gaseous Ru(CO)4(py)⁺, doublet, cation of: tetracarbonyl(pyridine)ruthenium | ωB97X-D3(BJ) | Hirshfeld charge on the Ru atom: 0.31 e | least positive Hirshfeld charge on one carbonyl ligand: 0.07 e | most positive Hirshfeld charge on one carbonyl ligand: 0.10 e | Hirshfeld charge on the pyridine ligand: 0.36 e | Hirshfeld spin population on the Ru atom: 0.65 | lowest Hirshfeld spin population on one carbonyl ligand: 0.06
baddeleyite (zirconium dioxide), zirconium-site germanium, isotropic average, with 1e20 neutral defects per cm³ | PBEsol (partly with r2SCAN force constants) + T-matrix and Boltzmann transport (remark: the same calculation in r2SCAN missed its lab check; the host's anharmonic force constants fit less well than usual) | lattice thermal conductivity at 300 K (free paths limited by boundaries to 20 nm): 4.76 W/(m K) | lattice thermal conductivity at 300 K (free paths limited by boundaries to 100 nm): 6.91 W/(m K) | lattice thermal conductivity at 300 K (free paths limited by boundaries to 1000 nm): 9.02 W/(m K)
amorphous Ga-Zn-O with Ga:Zn = 1:5, nearest metal to an H on metal at an O vacancy holding one H (charge -1; with two electrons trapped on metals) | r²SCAN (remark: such values missed their lab check; a learned potential made the glass; some sites may ionize in a larger cell; some sites aren't minima in HSE06; most sites are probably less stable than at charge +1) | size of the quadrupole coupling C_Q of ⁶⁷Zn (mean over 19 sites where that is Zn): 19.2 MHz | size of the quadrupole coupling C_Q of ⁶⁷Zn (lowest of 19 sites where that is Zn): 10.8 MHz | size of the quadrupole coupling C_Q of ⁶⁷Zn (highest of 19 sites where that is Zn): 38.7 MHz | scatter (1σ) of the size of the quadrupole coupling C_Q of ⁶⁷Zn (over 19 sites where that is Zn): 6.7 MHz | size of the quadrupole coupling C_Q of ⁶⁷Zn (mean over the 4 sites where it's bonded to 2 O and 1 H): 15.4 MHz | size of the quadrupole coupling C_Q of ⁶⁷Zn (mean over the 14 sites where it's bonded to 3 O and 1 H): 18.8 MHz
FE Hf0.5Zr0.5O2(111) (Pca2_1) between (111)-oriented platinum plates with no voltage across them, 6 cation planes thick, ordered alloy, fcc Pt strained to fit the film, abrupt single-domain model, polarization counted from cubic fluorite, with Nb in place of all the outermost cations and 1/2 O added for each outermost cation at its top interface, polarized away from the top interface | PBEsol on r2SCAN+rVV10 geometries (remark: not checked against measurements; an electrode reconstructed; an electrode reconstructed in the reference capacitor) | shift of the top interface's electron barrier from the stoichiometric interface's: -0.36 eV